Computed values

Q: What does r2SCAN meta-GGA give for perovskite BaZrS3 in Pnma?
A: The density is 4.29 g cm⁻³, the ΔE vs. competing phases is -26 meV atom⁻¹ and the cohesive energy (E_coh) is 5.46 eV/atom.

Task: estimate the r2SCAN+U result for YCrNbO6 in Pc.
Answer: density 5.27 g cm⁻³, ΔE vs. competing phases 49 meV atom⁻¹ and DOS at EF 0.10 per eV per atom

Q: What does r2SCAN+rVV10 give for InSnSiN3 in P21?
A: The density is 5.89 g cm⁻³, the ΔE vs. competing phases is 97 meV atom⁻¹ and the cohesive energy (E_coh) is 4.70 eV/atom.

Q: What does r2SCAN meta-GGA give for GaTiN2 in Amm2 (nonmagnetic calculation)?
A: The density is 5.67 g cm⁻³, the cohesive energy (E_coh) is 5.41 eV/atom and the DOS at EF is 0.223 per eV per atom.

Q: What does r2SCAN meta-GGA give for Fe4Rh3Pd in P4/mmm?
A: The density is 9.79 g cm⁻³ and the ΔE vs. competing phases is 45 meV atom⁻¹.

Q: What does r2SCAN meta-GGA give for Sn5Si in Pma2?
A: The density is 5.21 g cm⁻³, the ΔE vs. competing phases is 55 meV atom⁻¹, the cohesive energy (E_coh) is 3.44 eV/atom and the DOS at EF is 0.01 per eV per atom.

Task: estimate the DFT (PBEsol) result for Nb2NiPd9 in I4/mmm.
Answer: density 11.44 g cm⁻³, ΔE vs. competing phases 51 meV atom⁻¹ and DOS at EF 0.69 per eV per atom

Q: What does r2SCAN+U give for santarosaite (CuB2O4)?
A: The density is 4.00 g cm⁻³ and the ΔE vs. competing phases is -53 meV atom⁻¹.
In the lab, it shows a density of 3.859 g/cm³ (tetragonal).

Task: estimate the r2SCAN+rVV10 result for Fe2NbIn in Fm-3m.
Answer: density 8.80 g cm⁻³, cohesive energy (E_coh) 4.80 eV/atom and DOS at EF 0.356 per eV per atom

Task: estimate the r2SCAN+rVV10 result for PdIn2SiSe6 in P-1.
Answer: density 5.33 g cm⁻³ and cohesive energy (E_coh) 3.62 eV/atom

Q: What does r2SCAN meta-GGA give for Co4NiIr5 in P2/m?
A: The density is 16.29 g cm⁻³, the cohesive energy (E_coh) is 5.86 eV/atom and the DOS at EF is 0.953 per eV per atom.

Q: What does r2SCAN+rVV10 give for Cu2VS2 in P-3m1?
A: The density is 5.46 g cm⁻³, the ΔE vs. competing phases is 183 meV atom⁻¹ and the cohesive energy (E_coh) is 4.43 eV/atom.

Task: estimate the r2SCAN meta-GGA result for YHfSi in P4/nmm.
Answer: density 7.29 g cm⁻³, cohesive energy (E_coh) 5.73 eV/atom and DOS at EF 0.588 per eV per atom

Q: What does r2SCAN+rVV10 give for MgBeTe2 in I-42d?
A: The density is 4.37 g cm⁻³, the ΔE vs. competing phases is 38 meV atom⁻¹ and the cohesive energy (E_coh) is 3.38 eV/atom.

Q: What does r2SCAN meta-GGA give for BaSnSb2S6 in P-1?
A: The density is 4.11 g cm⁻³, the ΔE vs. competing phases is 35 meV atom⁻¹ and the cohesive energy (E_coh) is 3.62 eV/atom.

Task: estimate the r2SCAN+U result for Cu2NiWO5 in P-1.
Answer: density 6.75 g cm⁻³ and ΔE vs. competing phases 53 meV atom⁻¹

Task: estimate the r2SCAN meta-GGA result for ZnTa2N4 in Pnma.
Answer: density 9.87 g cm⁻³, ΔE vs. competing phases 101 meV atom⁻¹ and cohesive energy (E_coh) 6.14 eV/atom

Q: What does r2SCAN+rVV10 give for Sb4Te2S in R-3m?
A: The density is 6.04 g cm⁻³, the ΔE vs. competing phases is 15 meV atom⁻¹, the cohesive energy (E_coh) is 2.88 eV/atom and the DOS at EF is 0.01 per eV per atom.

Q: What does r2SCAN meta-GGA give for Ti4O3N2 in C2/m?
A: The density is 4.98 g cm⁻³, the ΔE vs. competing phases is -1 meV atom⁻¹, the cohesive energy (E_coh) is 6.72 eV/atom and the DOS at EF is 0.30 per eV per atom.

Q: What does r2SCAN meta-GGA give for Mg2TiS4 in Cmmm?
A: The density is 2.75 g cm⁻³, the ΔE vs. competing phases is 28 meV atom⁻¹ and the cohesive energy (E_coh) is 4.42 eV/atom.

Task: estimate the r2SCAN meta-GGA result for CaZnSn2 in Cmc21.
Answer: density 5.33 g cm⁻³, ΔE vs. competing phases 93 meV atom⁻¹, cohesive energy (E_coh) 2.87 eV/atom and DOS at EF 0.25 per eV per atom

Task: estimate the r2SCAN+U result for YCoMnF7 in P21/c.
Answer: density 4.49 g cm⁻³ and ΔE vs. competing phases 13 meV atom⁻¹

Task: estimate the r2SCAN meta-GGA result for AgPtAuO2 in P2/m.
Answer: density 12.90 g cm⁻³ and DOS at EF 0.25 per eV per atom

Task: estimate the r2SCAN meta-GGA result for Ru3Si in Pmma.
Answer: density 10.61 g cm⁻³, ΔE vs. competing phases 36 meV atom⁻¹, cohesive energy (E_coh) 6.18 eV/atom and DOS at EF 0.47 per eV per atom